{"compound": "CsRb₃Mg₂Sn₂", "space_group": "Pm, no. 6", "method": "r2SCAN", "n(Cs 5p) per atom summed over filled states": 6.0, "band center ε_5p − E_VBM of occupied Cs states [eV]": -9.91, "n(Rb 4p) per atom summed over filled states": 6.0, "band center ε_4p − E_VBM of occupied Rb states [eV]": -12.57, "n(Sn 5s) per atom summed over filled states": 1.7, "band center ε_5s − E_VBM of occupied Sn states [eV]": -6.37}
{"compound": "Ba8PdAu2P", "space_group": "P2/m", "method": "r2SCAN", "n(P 3p) per atom summed over filled states": 5.0, "P 3p-band center vs. EF (occupied states) [eV]": -2.03}
{"compound": "Co₂RuAl₃", "space_group": "P4/mmm, no. 123", "method": "r2SCAN", "absorption cross section per unit volume of a small sphere in water from 400 to 700 nm [μm²/μm³]": 21, "absorption cross section per unit volume of a small sphere in water from 700 to 1350 nm [μm²/μm³]": 7.1}
{"compound": "CaPd₄ZnSb₂", "space_group": "R3̄m, no. 166", "method": "r2SCAN", "(ρλ)_max (worst transport axis) [×10⁻¹⁶ Ω m²]": 46.0}
{"compound": "Ti₄FeCo₅", "space_group": "P4/mmm, no. 123", "method": "r2SCAN", "ħω_p (intraband, unscreened) [eV]": 3.83, "lowest plasmon excitation energy [eV]": 15.90, "solar absorptivity of the opaque material [%]": 47, "daylight transmittance of a 10 nm film [%]": 19, "width of the hyperbolic region [eV]": 0.00, "avg. Im ε_inter for λ from 800 to 2500 nm": 22}
{"compound": "Y8Cu2S", "space_group": "C2/m", "method": "r2SCAN", "ΔEf [eV atom⁻¹]": -0.46}
{"compound": "Sn2AsSe", "space_group": "I41/amd", "method": "r2SCAN+rVV10", "principal EFG component Vzz at the Se site [×10²¹ V/m²]": -7.02, "asymmetry parameter of the electric field gradient at Se": 0.00}
{"compound": "TlSc₂I₆", "space_group": "C2/m, no. 12", "method": "HSE06", "theoretical bandgap energy [eV]": 1.14}
{"compound": "Cs₄HgP₂S₈", "space_group": "P1̄, no. 2", "method": "r2SCAN+rVV10", "minimum phosphorus–sulfur bond distance d_min [angstrom]": 2.01, "minimum mercury–sulfur bond distance d_min [angstrom]": 2.35, "minimum cesium–sulfur bond distance d_min [angstrom]": 3.44}
{"compound": "RbNb(AsO₄)₂", "space_group": "C2/m, no. 12", "method": "r2SCAN", "shear modulus G [GPa]": 17.7, "Young's modulus E [GPa]": 44.1, "Poisson's ratio ν": 0.25, "mass per unit volume [g/cc]": 3.75, "incompressibility K [GPa]": 19.6, "elastic anisotropy index Aᵁ": 3.7}
{"compound": "Li₂Ti₂Ni₂GaAl", "space_group": "P4̄m2, no. 115", "method": "r2SCAN", "Ni quadrupolar coupling constant CQ (absolute value) [MHz]": 1.80, "max. NQR freq. (Ni) [MHz]": 1.02, "principal EFG component Vzz at the Ga site [×10²¹ V/m²]": 0.34, "asymmetry parameter of the electric field gradient at Ga": 0.00, "Ga quadrupolar coupling constant CQ (absolute value) [MHz]": 1.40, "max. NQR freq. (Ga) [MHz]": 0.701}
{"compound": "chenite (Pb₄Cu(SO₄)₂(OH)₆)", "method": "r2SCAN", "shear modulus G [GPa]": 16.8, "Young's modulus E [GPa]": 44.7, "Poisson's ratio ν": 0.33, "mass per unit volume [g/cc]": 5.96, "incompressibility K [GPa]": 43.4, "elastic anisotropy index Aᵁ": 1.1, "observed": "density = 6.044 g/cm³ (chenite, single crystal, from unit cell, X-ray)"}
{"compound": "Nb₂Ru₃Ga", "space_group": "P4/mmm, no. 123", "method": "r2SCAN", "shear modulus G [GPa]": 76.5, "Young's modulus E [GPa]": 207, "Poisson's ratio ν": 0.36, "mass per unit volume [g/cc]": 10.3, "incompressibility K [GPa]": 239, "elastic anisotropy index Aᵁ": 0.73}
{"compound": "FeCo₂InC", "space_group": "P4/mmm, no. 123", "method": "r2SCAN", "bulk modulus B [GPa]": 190}
{"compound": "LaRh6Si4", "space_group": "P-6m2", "method": "r2SCAN", "n(Si 3p) per atom summed over filled states": 2.6, "Si 3p-band center vs. EF (occupied states) [eV]": -4.33}
{"compound": "MgRh₄ZnAl₂", "space_group": "P4/mmm, no. 123", "method": "r2SCAN", "reflectivity for light of wavelength 450 nm [%]": 52, "reflectivity for light of wavelength 550 nm [%]": 50, "reflectivity for light of wavelength 633 nm [%]": 52, "reflectivity for light of wavelength 650 nm [%]": 53}
{"compound": "ScTaV₂O₆", "space_group": "R3, no. 146", "method": "r2SCAN", "TC [K]": 149, "mean-field estimate of the ordering temperature [K]": 215, "Curie-Weiss temperature θCW [K]": -256, "spin wave (SW) bandwidth WSW [meV]": 42}
{"compound": "LaRu2P2", "space_group": "I4/mmm", "method": "r2SCAN", "principal EFG component Vzz at the La site [×10²¹ V/m²]": -5.17, "asymmetry parameter of the electric field gradient at La": 0.00, "La quadrupolar coupling constant CQ (absolute value) [MHz]": 25.7, "max. NQR freq. (La) [MHz]": 5.52, "principal EFG component Vzz at the Ru site [×10²¹ V/m²]": 3.54, "asymmetry parameter of the electric field gradient at Ru": 0.00}
{"compound": "C₁₉H₁₂CoN₄O₄", "space_group": "Cc, no. 9", "method": "r2SCAN+rVV10", "elastic constant C46 [GPa]": 1.2}
{"compound": "BaNiPdO₄", "space_group": "Imma, no. 74", "method": "r2SCAN+U shifted to the HSE06 gap", "theoretical excess of the optical onset over the energy gap [eV]": 0.43, "photon energy at which the direct absorption coefficient reaches 10 μm⁻¹ [eV]": 3.01, "α_direct at λ = 589 nm [per μm]": 0.00, "maximum theoretical PV efficiency for a 0.5-micrometer-thick absorber (direct absorption only) [%]": 11.5}
{"compound": "KTaCl₂F₄", "space_group": "P4₂/mcm, no. 132", "method": "r2SCAN", "minimum tantalum–fluorine bond distance d_min [angstrom]": 1.90, "minimum tantalum–chlorine bond distance d_min [angstrom]": 2.37, "minimum potassium–fluorine bond distance d_min [angstrom]": 3.00}
{"compound": "C₂₈H₁₂F₂I₂N₄S₁₂", "space_group": "P1̄, no. 2", "method": "r2SCAN+rVV10", "ΔEf [eV atom⁻¹]": 0.16}
{"compound": "NbMo₃Fe₈", "space_group": "P3m1, no. 156", "method": "r2SCAN", "mean atomic volume [Å³ per atom]": 13.2}
{"compound": "C₉H₂₅NOPbSi₂", "space_group": "P1̄, no. 2", "method": "HSE06", "theoretical bandgap energy [eV]": 4.40}
{"compound": "Ag2TeF6", "space_group": "P42/mnm", "method": "HSE06", "theoretical bandgap energy [eV]": 4.03}
{"compound": "Y6Mg23Te", "space_group": "Fm-3m", "method": "r2SCAN", "ΔEf [eV atom⁻¹]": -0.19}
{"compound": "LaUO₂I₂", "space_group": "P4mm, no. 99", "method": "HSE06", "theoretical bandgap energy [eV]": 1.80}
{"compound": "La2Ir2Cu", "space_group": "C2/c", "method": "r2SCAN", "n(Cu 3d) per atom summed over filled states": 9.7, "Cu 3d-band center vs. EF (occupied states) [eV]": -2.82}
{"compound": "Bi₄Te₅S", "space_group": "Cm, no. 8", "method": "r2SCAN", "bandgap (r2SCAN, SOC not included) [eV]": 0.69}
{"compound": "RbAgCuBr₆", "space_group": "Cm, no. 8", "method": "HSE06", "theoretical bandgap energy [eV]": 0.63}
{"compound": "MnCrWO₆", "space_group": "P1̄, no. 2", "method": "r2SCAN+U", "magnetic moment [μB/atom]": 0.00}
{"compound": "CrRhO4", "space_group": "Cmmm", "method": "r2SCAN+U", "spontaneous magnetization [T]": 0.21, "electron spin polarisation at εF [%]": 34}